{"formula": "stenonite (Sr2AlCO3F5)", "xc": "DFT (r2SCAN)", "effective mass of electrons [m_0]": 2.10}